| formula | space group | case | theory | result | lab value |
|---|---|---|---|---|---|
| Sn₃Ba₄O₁₀ | #64 | - | HSE | calculated least direct gap 4.69 eV; calculated band gap with spin-orbit coupling 4.66 eV | - |
| SnCdAg₂SeS₃ | #8 | palladium substituting for silver | the study of a defect (r²SCAN+rVV10, against HSE06's band edges) | defect's formation energy in mid-gap, under the growth that favours it 1.12 eV | - |
| ZrLi₂TeO₆ (10-17) | #146 | - | r²SCAN | surface energy 1.5 J/m2 | - |
| Fe3InGe2 | P6/mmm | - | r²SCAN | shear modulus 68 GPa; Young's modulus 170 GPa | - |
| GaPtU | #189 | - | r²SCAN | largest atomic moment 2.24 μB; magnetisation 0.00 T; size of the spin polarisation at Fermi level 0.00 %; lead of parallel spins over the best other order -33 meV per magnetic atom | saturation moment per atom 0.4 μB (Fe2P type, polycrystal, 4.2 K, spontaneous moment) |
| fergusonite-type neodymium tantalate | - | - | r²SCAN+rVV10 | shear modulus 71 GPa; Young's modulus 186 GPa | - |
| In2SbAs | P-4m2 | Ge on As's site | the study of a defect (r²SCAN+rVV10, against HSE06's band edges) | defect's formation energy in mid-gap, under the growth that favours it 0.53 eV | - |
| Nb₂TiZnO₈ (010) | #15 | against: Si | HSE06, as a correction to r²SCAN+rVV10 | ionisation energy by HSE06 8.20 eV; electron affinity by HSE06 3.70 eV | - |